Calculations on H diffusion along the Al(111)/Ti-terminated TiN(111) coincidence interface (matched at 13:12 surface cells, rotated by 16.1°, TiN strained by -1.7% and -1.7%) with r2SCAN (remark: this method missed its lab check; an idealized interface) yield a segregation energy from its most stable site in bulk Al (negative if bound) of -0.74 eV.